DFT results

Compound & Case & Functional & Remark & Result \\
\hline
NH3 on Mo(110) with 10.7 preadsorbed O atoms per nm² & lateral cell area: 1.12 nm² & r2SCAN+rVV10//rev-vdW-DF2 & the same calculation in rev-vdW-DF2 missed its lab check on clean surfaces; the layer has a lower arrangement that the search missed & adsorption energy (negative if bound) -1.44 eV; change in adsorption energy from the clean surface (positive if weaker) -0.23 eV \\
benzene adsorbed on amorphous Si3N4 with 4.3 NH2 and 4.3 NH per nm² & not dissociated, surface concentration 0.86E14 cm-2 & ωB97M-V//r2SCAN+rVV10 & not checked against measurements; one small patch, and a learned potential made the glass; the surface is metastable, as it has a lower form & adsorption energy (negative if bound) -0.59 eV \\
pyrrole adsorbed on bare α-Al2O3(0001) & not dissociated, surface concentration 0.73E14 cm-2 & HSE06-D3//r2SCAN+rVV10 & - & adsorption energy (negative if bound) -1.50 eV \\
RuO4 adsorbed on fluorinated monoclinic HfO2(001) with 7.6 bridging F per nm² & not dissociated, surface concentration 0.95E14 cm-2 & ωB97M-V//r2SCAN+rVV10 & not checked against measurements; one of several forms of this termination; the surface is metastable, as it has a lower form & adsorption energy (negative if bound) -0.79 eV \\
adsorbed H2 on Si-terminated tetragonal WSi2(112) & - & RPBE//rev-vdW-DF2 & the same calculation in rev-vdW-DF2 missed its lab check & adsorption energy (negative if bound) 0.02 eV \\
MoF6 on Si-terminated Mo5Si3(110) & - & optB88-vdW//rev-vdW-DF2 & the same calculation in rev-vdW-DF2 missed its lab check & adsorption energy (negative if bound) -1.74 eV; formation energy (against Mo(s), HF(g) and H2(g)) -3.62 eV \\
Ti(CH3)2Cp2 adsorbed on Si-terminated C49-TiSi2(021) (axes a < c < b) & - & optB88-vdW//rev-vdW-DF2 & the same calculation in rev-vdW-DF2 missed its lab check & adsorption energy (negative if bound) -1.31 eV; formation energy (against Ti(s), CH4(g) and H2(g)) 9.97 eV \\
SiF4 on the 2×1 reconstructed Si(100) surface terminated by one Cl per dimer atom & not dissociated, surface concentration 0.85E14 cm-2 & rev-vdW-DF2//r2SCAN+rVV10 & not checked against measurements & adsorption energy (negative if bound) -0.13 eV \\
TiN(111) with 1 ML NH on the next N sites and adsorbed HI & not dissociated, surface concentration 1.08E14 cm-2 & rev-vdW-DF2 & not checked against measurements; an idealized termination; at best metastable, as a reacted form is lower in r2SCAN+rVV10 & adsorption energy (negative if bound) -0.31 eV \\
1,2,4-triazole adsorbed on Ru(0001), with a full layer of H in fcc hollows & not dissociated, surface concentration 0.99E14 cm-2 & r2SCAN+rVV10 & not checked against measurements & adsorption energy (negative if bound) -0.46 eV \\
HfF4 adsorbate on a dried a-SiO2 slab with strained, exposed Si and 1.4 free OH groups/nm² & not dissociated, surface concentration 0.69E14 cm-2 & RPBE-D3//r2SCAN+rVV10 & the same calculation in r2SCAN+rVV10 missed its lab check; partly dissociated, with a bond stretched by over 18%; one small patch, and a learned potential made the glass; the surface is metastable, as it has a lower form; at best metastable, as a reacted form is lower in r2SCAN+rVV10 & adsorption energy (negative if bound) -1.51 eV \\
CH3CHCH2 adsorbed on Si-terminated MnP-type RhSi(011) (axes b < a < c) & - & rev-vdW-DF2 & this method missed its lab check & adsorption energy (negative if bound) -0.96 eV; formation energy (against CH4(g) and H2(g)) 1.87 eV \\